{"compound": "CaAl2Si2-type BaMg₂As₂", "method": "r2SCAN meta-GGA", "mass per unit volume [g cm⁻³]": 4.13, "formation energy with respect to competing phases [meV atom⁻¹]": -123, "cohesion energy [eV atom⁻¹]": 3.39}
{"compound": "Sc2GeS", "space_group": "R-3m", "method": "linear response in r2SCAN", "electron-phonon coupling parameter λel-ph": 0.17}